Ba₄O₁₀Zr₃ (space group I4/mmm) by r2SCAN shifted to the HSE06 gap → refractive index at long wavelengths 2.01, electronic permittivity 4.03, refractive index at 589 nm 2.05, birefringence at long wavelengths 0.022, birefringence at 589 nm 0.024, Abbe number 37
C₁₅H₉BrMnN₃O₃ (space group P1̄) by r2SCAN+rVV10 shifted to the HSE06 gap → refractive index at long wavelengths 1.94, electronic permittivity 3.75, refractive index at 589 nm 2.04, birefringence at long wavelengths 0.417, birefringence at 589 nm 0.533, Abbe number 10
Bi2ZnSnO6 (space group P21/c) by r2SCAN shifted to the HSE06 gap → refractive index at long wavelengths 2.35, electronic permittivity 5.54, refractive index at 589 nm 2.45, birefringence at long wavelengths 0.040, birefringence at 589 nm 0.043, Abbe number 20
copper(I) vanadate (Cu₃VO₄) (space group I4̄2m) by r2SCAN shifted to the HSE06 gap → refractive index at long wavelengths 2.74, electronic permittivity 7.52, refractive index at 589 nm 3.21, birefringence at long wavelengths 0.040, birefringence at 589 nm 0.084, onset of direct absorption at 1 per μm 2.44 eV